{"compound": "amorphous oxide of In and Ga in the atomic ratio 1:2", "system": "Ga atom (bonded to 5 O; to 4 O without the defect; 3.01 Å from the defect) at an O vacancy holding two H (charge 0; as two H on metals; the missing O was bonded to 3 Ga; nearest metals Ga at 1.9 Å, Ga at 2.3 Å, Ga at 2.7 Å, Ga at 3.0 Å and Ga at 3.3 Å)", "method": "r²SCAN", "remark": "not checked against measurements; a learned potential made the glass; includes a lasting rearrangement of the glass; with the core hole its sign may differ", "initial-state ΔBE(Ga 1s) vs. the Ga mean in the defect-free film [eV]": -0.01, "initial-state Ga 1s core-level shift (CLS) from the same atom's binding energy in the pristine structure [eV]": -0.15}
{"compound": "amorphous oxide of Ga and Zn in the atomic ratio 2:1", "system": "Ga atom (bonded to 4 O; 3.30 Å from the defect) at an O vacancy (charge +2; the missing O was bonded to 2 Ga and 1 Zn; nearest metals Zn at 1.7 Å, Ga at 2.2 Å, Ga at 2.6 Å, Ga at 3.1 Å and Zn at 3.1 Å)", "method": "r²SCAN", "remark": "not checked against measurements; a learned potential made the glass; includes a lasting rearrangement of the glass; without the cell's charged background, about 0.2 eV higher per unit of positive charge; with the core hole its sign may differ", "initial-state ΔBE(Ga 1s) vs. the Ga mean in the defect-free film [eV]": -0.11, "initial-state Ga 1s core-level shift (CLS) from the same atom's binding energy in the pristine structure [eV]": 0.20}
{"compound": "amorphous In-Ga-Zn oxide (In:Ga:Zn = 1:3:2)", "system": "Ga atom (bonded to 4 O; 2.86 Å from the defect) at interstitial H (charge -1; as a hydroxyl; nearest metals Zn at 2.6 Å, Zn at 2.7 Å, Ga at 2.7 Å, In at 2.8 Å and Ga at 2.9 Å)", "method": "r²SCAN", "remark": "not checked against measurements; a learned potential made the glass; metals trap two of the electrons, and in HSE06 such forms are almost never as stable as charge +1; without the cell's charged background, about 0.2 eV higher per unit of positive charge; with the core hole its sign may differ", "initial-state ΔBE(Ga 1s) vs. the Ga mean in the defect-free film [eV]": 0.13, "initial-state Ga 1s core-level shift (CLS) from the same atom's binding energy in the pristine structure [eV]": 0.02}
{"compound": "amorphous oxide of In and Ga in the atomic ratio 1:5", "system": "Ga atom (bonded to 5 O; 3.79 Å from the defect) at an O vacancy holding one H (charge -1; as H on metal; the missing O was bonded to 3 Ga; nearest metals Ga at 1.9 Å, Ga at 2.1 Å, Ga at 2.2 Å, Ga at 3.2 Å and Ga at 3.3 Å)", "method": "r²SCAN", "remark": "not checked against measurements; a learned potential made the glass; metals trap two of the electrons, and in HSE06 such forms are almost never as stable as charge +1; without the cell's charged background, about 0.2 eV higher per unit of positive charge; with the core hole its sign may differ", "initial-state ΔBE(Ga 1s) vs. the Ga mean in the defect-free film [eV]": -0.35, "initial-state Ga 1s core-level shift (CLS) from the same atom's binding energy in the pristine structure [eV]": -0.28}
{"compound": "amorphous oxide of In and Ga in the atomic ratio 1:1", "system": "Ga atom (bonded to 5 O; 2.73 Å from the defect) at interstitial H (charge -1; as H on metal; nearest metals In at 1.7 Å, Ga at 2.7 Å, In at 2.8 Å, Ga at 2.8 Å and Ga at 3.4 Å)", "method": "r²SCAN", "remark": "not checked against measurements; a learned potential made the glass; usually not the lowest form at this charge; without the cell's charged background, about 0.2 eV higher per unit of positive charge; with the core hole its sign may differ", "initial-state ΔBE(Ga 1s) vs. the Ga mean in the defect-free film [eV]": -0.02, "initial-state Ga 1s core-level shift (CLS) from the same atom's binding energy in the pristine structure [eV]": 0.20}
{"compound": "a-InGaZnO (In:Ga:Zn = 1:2:1)", "system": "Ga atom (bonded to 4 O; to 5 O without the defect; 2.33 Å from the defect) at an O vacancy (charge 0; the missing O was bonded to 1 In and 3 Ga; nearest metals Ga at 1.4 Å, In at 2.0 Å, Ga at 2.3 Å, Ga at 2.6 Å and Ga at 3.5 Å)", "method": "r²SCAN", "remark": "not checked against measurements; a learned potential made the glass; with the core hole its sign may differ", "initial-state ΔBE(Ga 1s) vs. the Ga mean in the defect-free film [eV]": 0.21, "initial-state Ga 1s core-level shift (CLS) from the same atom's binding energy in the pristine structure [eV]": 0.04}
{"compound": "amorphous InGaZnO₄", "system": "Ga atom (bonded to 5 O; to 4 O without the defect; 2.59 Å from the defect) at an O vacancy with one H 2.6 Å away (charge -1; as H on metal; the missing O was bonded to 1 In, 1 Ga and 1 Zn; the metals nearest to the vacant site are In at 1.5 Å, Ga at 1.6 Å, Ga at 2.6 Å, Ga at 3.5 Å and Ga at 3.6 Å)", "method": "r²SCAN", "remark": "not checked against measurements; a learned potential made the glass; the structure isn't a minimum in HSE06; metals trap two of the electrons, and in HSE06 such forms are almost never as stable as charge +1; without the cell's charged background, about 0.2 eV higher per unit of positive charge; with the core hole its sign may differ", "initial-state ΔBE(Ga 1s) vs. the Ga mean in the defect-free film [eV]": -0.09, "initial-state Ga 1s core-level shift (CLS) from the same atom's binding energy in the pristine structure [eV]": -0.17}
{"compound": "amorphous In-Ga-Zn oxide (In:Ga:Zn = 3:1:2)", "system": "Ga atom (bonded to 4 O; to 5 O without the defect; 1.84 Å from the defect) at an O vacancy (charge 0; the missing O was bonded to 3 In and 1 Ga; nearest metals In at 1.5 Å, Ga at 1.8 Å, In at 2.3 Å, In at 2.4 Å and Zn at 3.0 Å)", "method": "r²SCAN", "remark": "not checked against measurements; a learned potential made the glass; it may ionize in a larger cell; with the core hole its sign may differ", "initial-state ΔBE(Ga 1s) vs. the Ga mean in the defect-free film [eV]": 0.30, "initial-state Ga 1s core-level shift (CLS) from the same atom's binding energy in the pristine structure [eV]": 0.34}
{"compound": "amorphous In-Ga-Zn oxide (In:Ga:Zn = 2:3:1)", "system": "Ga atom (bonded to 4 O; 3.29 Å from the defect) at an O vacancy holding two H (charge +2; as one H on metal and a hydroxyl; the missing O was bonded to 1 In, 2 Ga and 1 Zn; nearest metals Ga at 1.8 Å, Ga at 2.3 Å, In at 2.4 Å, Zn at 2.8 Å and Ga at 3.4 Å)", "method": "r²SCAN", "remark": "not checked against measurements; a learned potential made the glass; without the cell's charged background, about 0.2 eV higher per unit of positive charge; with the core hole its sign may differ", "initial-state ΔBE(Ga 1s) vs. the Ga mean in the defect-free film [eV]": 0.31, "initial-state Ga 1s core-level shift (CLS) from the same atom's binding energy in the pristine structure [eV]": 0.17}
{"compound": "amorphous In-Ga-Zn oxide (In:Ga:Zn = 2:1:1)", "system": "Ga atom (bonded to 4 O; 3.26 Å from the defect) at an O vacancy (charge 0; the missing O was bonded to 3 In and 1 Zn; nearest metals In at 1.8 Å, Zn at 2.1 Å, In at 2.3 Å, In at 2.3 Å and Ga at 3.3 Å)", "method": "r²SCAN", "remark": "not checked against measurements; a learned potential made the glass; with the core hole its sign may differ", "initial-state ΔBE(Ga 1s) vs. the Ga mean in the defect-free film [eV]": 0.14, "initial-state Ga 1s core-level shift (CLS) from the same atom's binding energy in the pristine structure [eV]": 0.09}
{"compound": "amorphous oxide of Ga and Zn in the atomic ratio 5:1", "system": "Ga atom (bonded to 4 O; 3.00 Å from the defect) at interstitial H (charge -1; as H on metal; nearest metals Ga at 1.6 Å, Ga at 2.3 Å, Ga at 2.6 Å, Ga at 3.0 Å and Ga at 3.2 Å)", "method": "r²SCAN", "remark": "not checked against measurements; a learned potential made the glass; usually not the lowest form at this charge; without the cell's charged background, about 0.2 eV higher per unit of positive charge; with the core hole its sign may differ", "initial-state ΔBE(Ga 1s) vs. the Ga mean in the defect-free film [eV]": 0.07, "initial-state Ga 1s core-level shift (CLS) from the same atom's binding energy in the pristine structure [eV]": -0.16}
{"compound": "amorphous oxide of Ga and Zn in the atomic ratio 1:1", "system": "Ga atom (with a share of the trapped electrons; neighbours O at 1.83, 1.99 and 1.99 Å; nearest metal Zn at 2.52 Å; 3.05 Å from the defect) at interstitial H (charge -1; as a hydroxyl; nearest metals Zn at 2.3 Å, Zn at 2.5 Å, Zn at 2.6 Å, Zn at 2.6 Å and Ga at 2.8 Å)", "method": "r²SCAN", "remark": "not checked against measurements; a learned potential made the glass; metals trap two of the electrons; without the cell's charged background, about 0.2 eV higher per unit of positive charge; with the core hole its sign may differ", "initial-state ΔBE(Ga 1s) vs. the Ga mean in the defect-free film [eV]": -0.05, "initial-state Ga 1s core-level shift (CLS) from the same atom's binding energy in the pristine structure [eV]": 0.02}